First-principles data

- PbTaO3 (Pm-3m), at a pressure of 20 GPa: SCAN N(E) within ~0.2 eV of EF 0.397 states/eV per atom
- PtNi3Al4 (R3), at a pressure of 3 GPa: GGA-PBEsol N(E) within ~0.2 eV of EF 0.248 states/eV per atom